{"formula": "Zr₇C₂N₅", "sg": "P1̄", "case": "neutral nitrogen-site vacancy (site 1 of 3), periodic cell with 28 atoms", "xc": "PBEsol", "density of states within about 0.4 eV of the Fermi level [states/eV per atom]": 0.293}
{"formula": "ZnY₆Se₅", "sg": "C2/m", "xc": "r²SCAN+SOC", "remark": "doubtful: it includes the strain energy of another functional's geometry", "formation energy [eV/atom]": -1.81}
{"formula": "OsCs₂O₄", "sg": "I4̄2m", "xc": "r2SCAN", "remark": "doubtful: two programs disagree under PBEsol", "electron effective mass [m_e]": 3.46}
{"formula": "PtY₂Si₃", "sg": "P6/mmm", "case": "hafnium dopant on an yttrium site (next to 12 Si), 1 in every 8 substituted", "xc": "r2SCAN", "remark": "doubtful", "substitution energy [eV]": 1.56}
{"formula": "Pt3Al", "sg": "Pm-3m", "case": "Mo substituting for Al, 1 in 8", "xc": "LDA", "density of states within about 0.4 eV of the Fermi level [states/eV per atom]": 0.547}
{"formula": "BiTi₄N₂S", "sg": "P6̄m2", "case": "(112̄0) facet, d_slab = 8.0 Å", "xc": "BEEF-vdW", "remark": "doubtful: it includes the strain energy of another functional's geometry", "surface energy [J/m2]": 1.35}
{"formula": "La₃PSe₂", "sg": "Immm", "xc": "r2SCAN", "density of states within about 0.2 eV of the Fermi level [states/eV per atom]": 0.448}
{"formula": "NiBa₃O₄", "sg": "R3̄c", "case": "hydrogen dopant on an oxygen site (next to 1 Ni), 1 in every 16 substituted", "xc": "DD-PBE0", "calculated widest gap near the Fermi level [eV]": 2.643, "calculated gap between filled and empty levels [eV]": 2.643, "net spin moment of the cell [μB]": 7, "largest spin moment on one atom [μB]": 1.464}